formula, space group, case, method, remark, binding energy to the dislocation in charge state -1 (positive = attractive) [eV]
cubic SiC, F-43m, "Si-site Mg at the 30° C-core Shockley partial, Burgers vector 1/6⟨112⟩, line along ⟨110⟩, glide plane (111), core structure: glide set, with its core atoms paired along the line, one defect per 12.3 Å of line", dielectric-dependent r²SCAN hybrid on r²SCAN geometries, the same calculation in r2SCAN missed its lab check in Si, 1.48